MACE-MPA-0 (machine-learned potential) predicts that TaTiN2 (P-6m2) has a c44 of 52.62 GPa, a Poisson's ratio (Hill) of 0.320, an aggregate compressional wave velocity V_P of 6.826 km/s, a transverse wave speed c_T in a polycrystalline solid of 3.512 km/s and a Debye temperature from elastic constants of 536.5 K.